Calculated properties

linear response in r2SCAN run on Hf3Ti2TaN6 in R3m finished: electron-phonon coupling λ = 0.69
linear response in PBEsol run on Co3BeSi4 in C2/m finished: electron-phonon coupling λ = 0.46
linear response in r2SCAN run on Y4Ni3Zn in Pmm2 finished: electron-phonon coupling λ = 0.44
linear response in r2SCAN run on AlTi4N5 in I4/mmm, spin-orbit: if heavy finished: electron-phonon coupling λ = 0.85